At the r2SCAN meta-GGA level, an In atom (with a share of the trapped electrons; neighbours O at 2.07, 2.30 and 2.56 Å; H at 2.07 Å; nearest metal In at 2.84 Å; 1.93 Å from the defect) at an O vacancy holding one H (charge -1; as H on metal; the missing O was bonded to 2 In and 1 Zn; nearest metals In at 1.9 Å, In at 2.0 Å, In at 2.6 Å, Ga at 3.2 Å and Ga at 3.3 Å) in amorphous InGaZnO4 generated with a cooling rate of 270 K/ps (remark: not checked against measurements; a learned potential made the glass; metals trap two of the electrons, and in HSE06 such forms are almost never as stable as charge +1; includes a lasting rearrangement of the glass; without the cell's charged background, about 0.2 eV higher per unit of positive charge; with the core hole its sign may differ) shows an initial-state In 1s core-level binding energy shift relative to the In average in the defect-free film of 0.38 eV and an In 1s binding energy shift in the initial-state approximation, relative to the same atom without the defect of 0.09 eV.

At the r2SCAN meta-GGA level, C [Fd-3m] (in shear on (110) along [001], other stresses relaxed) shows a C–C distance for the most elongated C–C neighbor pair under 17.5% shear strain of 1.739 angstrom, a C–C distance for the most elongated C–C neighbor pair under 19.2% shear strain of 1.783 angstrom and a C–C distance for the most elongated C–C neighbor pair under 20.1% shear strain of 1.814 angstrom.